First-principles data

According to r²SCAN+rVV10, orthorhombic tricopper germanide (spin polarization neglected) has an average volume per atom of 12.2 Å^3/atom.